Computed values

According to HSE, ZrTa2Nb3 (P4/mmm) has a density of states within about 0.4 eV of the Fermi energy of 1.184 states/eV per atom.